{"compound": "NaLiZnTe2", "space_group": "I-4m2, tetragonal", "method": "G0W0 with spin-orbit coupling", "computed band gap [eV]": 2.32}
{"compound": "ZnTe", "space_group": "P6_422, hexagonal", "observed": "ZnTe (F-43m): bulk modulus 50.9 GPa", "method": "r2SCAN+rVV10", "bulk modulus [GPa]": 57}